First-principles data

[DFT-r2SCAN] amorphous InGaZnO4 (cooled at 270 K/ps), In atom (neighbours O at 2.02, 2.12, 2.12, 2.20 and 2.43 Å; nearest metal In at 3.02 Å; 5.57 Å from the defect) at an O vacancy holding one H (charge 0; as H on metal; the missing O was bonded to 1 In, 1 Ga and 1 Zn; nearest metals Zn at 1.4 Å, Ga at 2.0 Å, In at 3.0 Å, In at 3.2 Å and Ga at 3.3 Å) (remark: a learned potential made the glass; it may ionize in a larger cell; this form is never the stable one in HSE06): net s spin on the atom (in its PAW sphere) = 0.002 electrons, net p spin on the atom (in its PAW sphere) = 0.001 electrons, net d spin on the atom (in its PAW sphere) = 0.000 electrons